Computed values

* magnesium impurity at the CSL Σ5 (210)[001] symmetric tilt boundary in fcc rhodium, one Rh atom replaced by solute per 0.81 nm² of GB, 2.8 Å from the boundary plane: r2SCAN meta-GGA (remark: this method missed its lab check) segregation energy from a substitutional site in bulk Rh (negative if bound) -0.09 eV